Simulation summary

Task: estimate the DFT (r2SCAN) result for Ag$_{3}$Ta (Pm$\bar{3}$m).
Answer: DOS near E$_{F}$ (about ±0.2 eV) 1.702 states/eV per atom and average electron speed at the Fermi level 2.328 10⁵ m/s